{"compound": "ordered Hf0.5Zr0.5GeAs", "space_group": "P4mm", "method": "HSE06 hybrid DFT", "computed band gap [eV]": 0.00}